Computed values

When HfNiPd in Amm2 is calculated with r²SCAN, the interband ε2 (0.5 eV) is 43, the interband ε2 (0.75 eV) is 29, the interband ε2 (1 eV) is 22, the interband ε2 (1.25 eV) is 21, the interband ε2 (1.5 eV) is 25 and the interband ε2 (2 eV) is 20. When Zn₂VO₄(OH) in Pnma is calculated with r²SCAN, the calculated least direct gap is 3.01 eV.